Computed values

[B3LYP-D4/C-PCM with 12 explicit outer waters] aqueous [Ru(C4H5O4)(OH)(H2O)4]⁺, octahedral, doublet, ligand bound by 1 carboxyl O, protonated at carboxyl O; ligand, in any protonation state: succinate: mean bond length from Ru to the ligand's carboxyl O = 2.059 Å, mean bond length from Ru to hydroxide = 1.962 Å, mean bond length from Ru to water = 2.083 Å, number of hydrogen bonds donated to the outer waters = 7, number of hydrogen bonds accepted from the outer waters = 6